[r²SCAN] Sc₆PdZn₃ (P2₁/m): nearest neighbours (Sc–Pd) = 2.73 Å, nearest neighbours (Sc–Zn) = 2.77 Å, nearest neighbours (Sc–Sc) = 2.97 Å
[r²SCAN] Ba8PtAu2 (C2/m): nearest neighbours (Ba–Pt) = 3.11 Å, nearest neighbours (Ba–Au) = 3.28 Å